First-principles data

PBE0@PBE gives an isolated sheet of 2H-tungsten ditelluride [No. 194] (3-layer) an electron affinity of 3.18 eV.